Computed values

At the DFT (r2SCAN) level, ZnPd5(10-10) (space group P-62m) (8.2-Å-thick slab) shows a DOS near EF (about ±0.2 eV) of 1.553 states/eV per atom. According to rVV10, PtTaSe3Te (space group Cm) has a bulk modulus of 39 GPa.